According to DFT-r2SCAN, Ca₃SnH₂ (space group Cmcm, #63) (at T = 300 K) has a phonon frequency below which 50% of the heat is carried for a grain size of 100 nm of 63 cm-1 and a phonon frequency below which 90% of the heat is carried for a grain size of 100 nm of 198 cm-1.
According to DFT-r2SCAN, Mg₂ZnTeO₆ (space group R3, #146) (at T = 300 K) has a phonon frequency below which 50% of the heat is carried for a grain size of 100 nm of 81 cm-1 and a phonon frequency below which 90% of the heat is carried for a grain size of 100 nm of 186 cm-1.
According to r2SCAN+U, NiCrF6 (space group R-3) (at 300 K) has a phonon frequency below which 50% of the heat is carried for a grain size of 100 nm of 81 cm-1 and a phonon frequency below which 90% of the heat is carried for a grain size of 100 nm of 209 cm-1.
At the DFT-r2SCAN level, Mn₂WSe₄ (space group P1, #1) (at T = 600 K) shows a phonon frequency below which 50% of the heat is carried for a grain size of 100 nm of 34 cm-1 and a phonon frequency below which 90% of the heat is carried for a grain size of 100 nm of 64 cm-1.